Simulation summary

bare Ru(0001), reaction Ru(acac)2(CO)2 → Ru(acac)2(CO)* + CO* (Ru(acac)2(CO)2 = bis(acetylacetonato)dicarbonylruthenium) at a full inhibitor layer of bis(dimethylamino)dimethylsilane (bound by SiMe2(NMe2)2 → SiC6H17N2* + ½ H2; 1.9 per nm²), 1.57 nm² cell, gas at 10 Pa by transition-state theory on rev-vdW-DF2//r2SCAN+rVV10 (remark: not checked against measurements; from a constrained structure, not a true saddle; the inhibitors move aside, over an unknown barrier; the top may be a constrained point on the way into the layer; the top may be too high; with estimated vibrations) -> log10(net TOF / s⁻¹) at 150 °C, without competing reactions -19.0, log10(net TOF / s⁻¹) at 250 °C, without competing reactions -16.0, log10(net TOF / s⁻¹) at 350 °C, without competing reactions -14.3
clean tungsten (110) surface, reaction SiH2(NEt2)2 → SiH(NEt2)2* + H* (SiH2(NEt2)2 = bis(diethylamino)silane) at a full inhibitor layer of butanethiol (bound by BuSH → C4H9S* + ½ H2; 6.1 per nm²), less one molecule per cell,, supercell area 1.48 nm², p_gas = 10 Pa by transition-state theory on r2SCAN+rVV10 (remark: not checked against measurements; from a constrained structure, not a true saddle; the final products' energy is unknown; the inhibitors move aside, over an unknown barrier; the reference layer relaxed to a lower form; the top may be a constrained point on the way into the layer; with estimated vibrations) -> log10(net TOF / s⁻¹) at 150 °C, without competing reactions -34.1, log10(net TOF / s⁻¹) at 250 °C, without competing reactions -28.2, log10(net TOF / s⁻¹) at 350 °C, without competing reactions -24.1
clean (100) surface of TiN, reaction Mo(cht)(CO)3 → C10H7MoO3* + H* (by C-H scission, on the surface's metal atoms; Mo(cht)(CO)3 = tricarbonyl(cycloheptatriene)molybdenum) at a full inhibitor layer of 3-hexyne (bound by hexyne → C6H9* + ½ H2; 2.8 per nm²), supercell area 1.78 nm², p_gas = 10 Pa by transition-state theory on optB88-vdW//r2SCAN+rVV10 (remark: not checked against measurements; a product has no bond to the surface, and might desorb; with estimated vibrations) -> log10(net TOF / s⁻¹) at 150 °C, without competing reactions -23.2, log10(net TOF / s⁻¹) at 250 °C, without competing reactions -19.4, log10(net TOF / s⁻¹) at 350 °C, without competing reactions -16.7
amorphous SiO2 surface with an OH density of 4.1 nm⁻², reaction O-H* + HfCl4 → O-HfCl3* + HCl at a full inhibitor layer of (dimethylamino)dimethyl(3,3,3-trifluoropropyl)silane (bound by SiMe2(C2H4CF3)(NMe2) + H* → SiC5H10F3* + C2H7N; 2.1 per nm²), less one molecule per cell,, supercell area 1.45 nm², p_gas = 10 Pa by transition-state theory on HSE06-D3(BJ)//r2SCAN+rVV10 (remark: not checked against measurements; one patch of a glass that a learned potential made; the slab has a lower form; with estimated vibrations) -> log10(net TOF / s⁻¹) at 150 °C, without competing reactions 3.9, log10(net TOF / s⁻¹) at 250 °C, without competing reactions 3.2, log10(net TOF / s⁻¹) at 350 °C, without competing reactions 2.6